Computed values

the reaction N2O* → NO* + N* on Ru(0001) precovered with 1.3 dmpd per nm², 1.59 nm² cell, dmpd: 2,4-dimethylpentadienyl; optB88-vdW//rev-vdW-DF2 (remark: the same calculation in rev-vdW-DF2 missed its lab check on clean surfaces' barriers); activation barrier relative to the adsorbed reactant: 0.21 eV; activation barrier for the back reaction starting from separately adsorbed products: 2.28 eV; Ea,app (from the gas-phase reactant): -1.33 eV
reaction AlH(acac)* → AlH* + acac* on Al/Cu-terminated η2-CuAl(001) (axes b < c < a), acac: acetylacetonate; rev-vdW-DF2 (remark: this method missed its lab check; a much lower path may exist; DFT didn't follow the whole path); activation barrier relative to the adsorbed reactant: 1.58 eV
surface reaction SiH3Cl(ad) → SiH2Cl(ad) + H(ad) on the Si termination of C54-TiSi2(111) in the presence of 15.4 preadsorbed F atoms per nm², periodic surface cell of 1.36 square nanometres; RPBE//rev-vdW-DF2 (remark: the surface itself rearranges; the layer rearranges into a lower form than its reference; the layer has a lower arrangement that the search missed; the barrier may be too high, as the path starts above the reactants' lowest state; counts from the reactant's rearranged layer; the top may be too high, as its layer is in a higher form than the reactant's; may include a further rebuilding of the surface); activation barrier relative to the adsorbed reactant: 3.12 eV
reaction Cu(hfac)(cod)* → Cu(CF3C(O)CC(CF3)O)(cod)* + H* on Al-terminated θ-CuAl2(001) precovered with 13.7 H per nm², 1.83 nm² cell, cod: 1,5-cyclooctadiene, hfac: hexafluoroacetylacetonate; rev-vdW-DF2 (remark: this method missed its lab check on clean surfaces' barriers; the surface itself rearranges; the layer rearranges into a higher form than its reference, and a lower one may exist; an adsorbed state may be short-lived; it may split as it lands; may include a further rebuilding of the surface); activation barrier relative to the adsorbed reactant: 2.99 eV
CH2C(C)O* dissociation to CHC(C)O* + H* on the RuAl(110) surface exposing both Al and Ru; optB88-vdW//rev-vdW-DF2 (remark: the same calculation in rev-vdW-DF2 missed its lab check); activation barrier relative to the adsorbed reactant: 1.29 eV
CH2CHNH2* dissociation to CHCHNH2* + H* on the CoSi2(110) surface exposing both Co and Si; optB88-vdW//rev-vdW-DF2 (remark: the same calculation in rev-vdW-DF2 missed its lab check); activation barrier relative to the adsorbed reactant: 1.04 eV; Ea,app (from the gas-phase reactant): -0.51 eV
bond scission SiH3CH3* → SiH2CH3* + H* on Ni/Si-terminated NiSi(111) bearing 1.9 coadsorbed dimethylaminopropoxide (dmap) per nm², 1.54 nm² cell, dmap: 1-dimethylamino-2-propoxide; RPBE//rev-vdW-DF2 (remark: an adsorbed state may be short-lived; the layer has a lower arrangement that the search missed; the saddle has no imaginary mode on a rigid slab; the barrier may be too low, as DFT didn't follow the whole path; the reactant is unbound in this method, so this means little); activation barrier relative to the adsorbed reactant: 0.22 eV
transfer of one chlorine atom from CoCl2* to the surface, leaving CoCl*, on H-modified CoAl(110) (Al/Co-terminated, 6.6 preadsorbed H/nm²), periodic surface cell of 0.91 square nanometres; r2SCAN+rVV10//rev-vdW-DF2 (remark: the same calculation in rev-vdW-DF2 missed its lab check on clean surfaces' barriers; the energy of spin polarization is rev-vdW-DF2's; the saddle is mainly another motion than the bond's breaking; the slab's lower magnetic state isn't used; may be off by tenths of an eV, from the treatment of spin; the top lies below the separated reactants or products); activation barrier relative to the adsorbed reactant: -0.05 eV; activation barrier for the back reaction starting from separately adsorbed products: 0.57 eV
the reaction N2O* → NO* + N* on Rh(111) precovered with 9.9 O per nm², 1.01 nm² cell; r2SCAN+rVV10//rev-vdW-DF2 (remark: the same calculation in rev-vdW-DF2 missed its lab check on clean surfaces' barriers; the barrier may be far too high, as the path may not begin at the reactant's lowest pose; the layer rearranges into a higher form than its reference, and a lower one may exist; the search may have missed a lower arrangement of the layer; the saddle is mainly another motion than the bond's breaking; the slab's lower magnetic state isn't used); activation barrier relative to the adsorbed reactant: 1.54 eV; Ea,app (from the gas-phase reactant): 1.24 eV
breakup of surface-bound Ir(CH2CHCH2)(CO)3 into adsorbed Ir(CH2CHCH2)(CO)2 and CO fragments on the (211) face of iridium already carrying 2.2 CH2CHCH2 per square nanometer, periodic surface cell of 1.82 square nanometres; rev-vdW-DF2 (remark: this method missed its lab check on clean surfaces' barriers; it may split as it lands); activation barrier relative to the adsorbed reactant: 0.24 eV
Mo(NH2)(PF3)3_ads → Mo(PF3)3_ads + NH2_ads on Mo2N(001) (β phase, Mo/N surface termination); RPBE//rev-vdW-DF2; activation barrier relative to the adsorbed reactant: 0.85 eV
CH3OH* → CH2OH* + H* on Mo(110) precovered with 1.8 CH2CHCHCH2/nm², periodic surface cell of 1.12 square nanometres; RPBE//rev-vdW-DF2 (remark: the layer has a lower arrangement that the search missed); activation barrier relative to the adsorbed reactant: 0.95 eV; activation barrier for the back reaction starting from separately adsorbed products: 1.35 eV; coverage-induced shift of the transition-state energy from its clean-surface value, both relative to the gas phase: 0.27 eV